First-principles data

Te4TiZr (P2/m)
functional: r2SCAN+rVV10
nearest neighbours (Ti–Te): 2.79 Å
nearest neighbours (Zr–Te): 2.88 Å

Al8Cr4La (I4/mmm), (1 0 1) surface, terminated by a half layer of Al over Al and Cr2Al2
functional: r2SCAN
work function: 4.4 eV

Mg2O8Pt3 (C2/m), V_O center, Wyckoff position 4i (0.1, 0, 0.36)
functional: HSE06
remark: further charges may be stable
transition level above valence band (0/-1): 2.13 eV
transition level below conduction band (0/-1): 0.91 eV
transition level above valence band (-1/-2): 2.72 eV
transition level below conduction band (-1/-2): 0.32 eV

4H-CSi, nearest-neighbor Si_C–Sc_Si pair
functional: HSE06
remark: Sc_Si–Si_C(+4) may not be converged
binding energy (positive if they attract) (Sc_Si(0) + Si_C(+1) + 3 h⁺ → Sc_Si–Si_C(+4)): 3.30 eV

CaF6Pt (P-31c), (11-20) surface, terminated by F over 2 F
functional: r2SCAN
outer atoms move out from slab middle (F): -0.78 Å

B3Ge (Imma), (0 1 1) surface, terminated by 2 B over B3Ge
functional: r2SCAN
tensile surface stress averaged over directions: 0.0 N/m

m-HfO2, Mg_Hf center
functional: HSE06
remark: the host may rearrange around Mg_Hf(+2); the host may rearrange around Mg_Hf(+1)
transition level above valence band (+2/+1): 0.16 eV
transition level below conduction band (+2/+1): 5.53 eV

SbAsSe3 (P21/m), (012) surface, ending in Se over Se and Sb
functional: r2SCAN+rVV10
tensile surface stress averaged over directions: -0.5 N/m

BeCd3Se4 (P-43m), small electron polaron
functional: r2SCAN+rVV10
remark: no self-trapped carrier was found
trapping energy: 0.00 eV

Ba2O6WZn (Fm-3m), (1 0 0) surface, terminated by a half layer of Ba over O
functional: r2SCAN
outer atoms move out from slab middle (Ba): -0.24 Å

Al8Cu4Er (I4/mmm), Ta as a dilute alloying solute
functional: r2SCAN
remark: it replaces Al
heat of solution at saturation: 1.81 eV
change of volume: 4.4 Å³ per solute atom

Cu2InAlS4 (I-42m), Cr on Cu's site
functional: r2SCAN with HSE06 band edges
zero phonon line (hole capture at charge 0): 1.06 eV
relaxation energy (hole capture at charge 0): 0.15 eV
emission peak if radiative (hole capture at charge 0): 0.92 eV
emission width at 300 K (hole capture at charge 0): 0.20 eV

F6HfNi (Fm-3m), (2 1 0) surface, terminated by F (out of NiHfF4) over a half layer of F, NiHfF3 (out of NiHfF4) and 2 F, from the bulk band edges
functional: HSE06
electron affinity: 3.3 eV

LaOPZn (P4/nmm), V_La center
functional: r2SCAN with HSE06 band edges
transition level above valence band (0/-1): 0.02 eV
transition level below conduction band (0/-1): 1.42 eV
transition level above valence band (-1/-2): 0.07 eV
transition level below conduction band (-1/-2): 1.36 eV
transition level above valence band (-2/-3): 0.16 eV
transition level below conduction band (-2/-3): 1.27 eV

HgCdS2 (Pmn21), Li on Cd's site
functional: HSE06
transition level above valence band (+1/-1): 0.39 eV
transition level below conduction band (+1/-1): 0.85 eV

AlRh4SnZn2 (P4/mmm), (0 0 1) surface, terminated by a half layer of ZnSn over 2 Rh
functional: r2SCAN
tensile surface stress averaged over directions: 2.7 N/m

Cu2SiTe3 (Cc), (021) surface, ending in Cu over Te, Cu, Te and Cu, from the bulk band edges
functional: HSE06
electron affinity: 4.5 eV

CuAu-I ordered As2GaIn, nearest-neighbor Si_Ga–Be_Ga pair, ordered mixed crystal
functional: HSE06
remark: Be_Ga–Si_Ga(0) can rearrange into a lower defect
binding energy (positive if they attract) (Be_Ga(-1) + Si_Ga(+1) → Be_Ga–Si_Ga(0)): 0.25 eV

Cu4Ge2Hf3 (P-62m), neutral V_Hf center, Hf-rich chemical potentials
functional: r2SCAN
formation energy: 2.7 eV

C15 Al2Ca, (1 1 1) surface, terminated by a half layer of Ca over 3 Al
functional: r2SCAN
work function: 2.5 eV

SSeZn2 (P3m1), Se_Zn center, Wyckoff 1b, x = 1/3, y = 2/3, z = 0.48, at the chemical potential limit most favourable to the defect
functional: r2SCAN with HSE06 band edges
remark: further charges may be stable
formation energy with Fermi level at valence band top (charge +2): 1.08 eV
formation energy with Fermi level at valence band top (charge +1): 1.36 eV
formation energy with Fermi level at valence band top (charge 0): 2.12 eV
formation energy with Fermi level at valence band top (charge -1): 3.94 eV
formation energy with Fermi level at valence band top (charge -2): 5.56 eV

Ge2O7SrZr (C2), (1 0 0) surface, terminated by GeO over O
functional: r2SCAN
outer atoms move out from slab middle (Ge): -1.13 Å
outer atoms move out from slab middle (O): -0.17 Å

CaCuF4 (I4/mcm), (1 0 1) surface, terminated by F over Ca, from the bulk band edges
functional: r2SCAN
ionization potential: 6.2 eV

alpha-quartz SiO2 (P3221), Al on Si's site next to Hf on Si's site
functional: HSE06
remark: the host may rearrange around Al_Si–Hf_Si(+1)
binding energy (positive if they attract) (Fermi level at the valence band's top): 0.03 eV